| Crystal | Symmetry | System | Theory | Remark | m$_h$* (harmonic average over directions) [m₀] |
|---|---|---|---|---|---|
| CBr$_4$ | I-42m, no. 121 | 1 GPa | r2SCAN+D3(BJ) | - | 1.269 |
| Sn$_2$RbCsO$_3$ | R-3m, no. 166 | applied [1-100]–[0001] shear of +2.4% | MS2 | - | 0.254 |
| Rb2TeSeS4 | #1 | +2.4% [001] uniaxial strain | mTASK | doubtful | 1.438 |
| montroydite (HgO) | Pnma | - | r2SCAN+D3(BJ) | doubtful | 1.242 |